First-principles data

Calculations on SnGe2Si3C6 (P-62m) with LDA yield an orientationally averaged effective hole mass (harmonic average) of 0.512 m_e and a frequency of the highest optical mode at Γ in the computed cell of 1034 cm-1.